At the HSE06 level, cubic sodium gold hafnium telluride (NaAu₃HfTe₄) [P4̄3m, No. 215] (+3.6% biaxial strain parallel to (001), zero out-of-plane strain) shows a mean electron effective mass of 0.17 m_e.

According to HLE16, tetragonal Cs₂TeO₂F₄ [I4/mmm, No. 139] has a mean electron effective mass of 2.41 m_e.

According to HSE06+D3(BJ), triclinic C₁₇H₁₃F₃O₅S [P1̄, No. 2] (remark: doubtful) has a mean electron effective mass of 4.85 m_e.

According to MGGAC, Na2SiN2 [C2/m] (on the lattice of Na2CN2) has a mean electron effective mass of 0.34 m_e.

At the mTASK level, trigonal ordered PbCdS₀.₅Se₁.₅ [P3m1, No. 156] shows a mean electron effective mass of 0.46 m_e.

At the r²SCAN level, MgSc2SnN4 [Pmm2] shows a mean electron effective mass of 0.21 m_e.

According to r2SCAN+D4, monoclinic ordered Bi₂S₁.₅Te₁.₅ [Cm, No. 8] ((0001) in-plane biaxial strain of +3%) has a mean electron effective mass of 0.28 m_e.

According to vdW-DF-C09, monoclinic ordered GaTe₀.₂₅Se₀.₇₅ [Cm, No. 8] (uniaxial strain ∥ [010]: +2.4%, transverse dimensions constant) (remark: doubtful: the differences between the cells may be largely numerical noise or rounding) has a mean electron effective mass of 0.11 m_e.

At the HSE06 level, spinel magnesium orthogermanate (pressure: 2.5 GPa) shows a mean electron effective mass of 0.35 m_e.

According to PBEsol, trigonal Mg₃Pb₃Se₅Te [P3m1, No. 156] (at the lattice parameters of Mg₃Cd₃Se₅Te) has a mean electron effective mass of 0.46 m_e.

At the WC level, LaLiCdAs2 [P3m1] (+1.5% biaxial strain in the (0001) plane, other dimensions held) (remark: doubtful) shows a mean electron effective mass of 0.14 m_e.

According to HSE06, tetragonal LiBSe₂ [I4̄2d, No. 122] (under uniaxial strain of -1.5% in the [001] direction) has a mean electron effective mass of 0.39 m_e.

At the PBEsol level, rhombohedral NiGeO₃ [R3̄, No. 148] shows a mean electron effective mass of 2.29 m_e.

According to PBEsol, orthorhombic ordered Cs₀.₅Rb₁.₅PBr₅ [Pmm2, No. 25] (remark: doubtful) has a mean electron effective mass of 0.63 m_e.

At the PBEsol level, rhombohedral cesium indium fluoride (Cs₃InF₄) [R3m, No. 160] shows a mean electron effective mass of 0.62 m_e.

According to PBEsol, monoclinic potassium thallium oxide (KTlO) [C2/m, No. 12] (under uniaxial strain of -2.4% in the [010] direction) has a mean electron effective mass of 0.38 m_e.

According to LDA, orthorhombic AgHS [Pmc2₁, No. 26] has a mean electron effective mass of 0.38 m_e.

According to LDA, KCN [R3m] (at 5 GPa) has a mean electron effective mass of 0.73 m_e.

According to TASK, rhombohedral ordered Sc₀.₄In₀.₄Al₀.₂N [R3m, No. 160] has a mean electron effective mass of 0.49 m_e.

At the WC level, tetragonal ordered In₀.₅Al₀.₅BN₂ [I4̄2m, No. 121] shows a mean electron effective mass of 0.34 m_e.

According to rev-vdW-DF2, trigonal ordered W₀.₅Mo₀.₅AsBr [P3m1, No. 156] ((0001) in-plane biaxial strain of +2%) has a mean electron effective mass of 0.53 m_e.

At the LDA level, trigonal LuScH₂ClI₃ [P3m1, No. 156] (remark: doubtful) shows a mean electron effective mass of 1.04 m_e.

According to BLYP, trigonal Mg₂TiO₄ (dimagnesium titanate) [P3̄m1, No. 164] (remark: doubtful) has a mean electron effective mass of 4.52 m_e.

According to PBEsol, monoclinic ordered ZnSe₀.₂Te₀.₈ [Cm, No. 8] (under uniaxial strain of +2% in the [001] direction) has a mean electron effective mass of 0.08 m_e.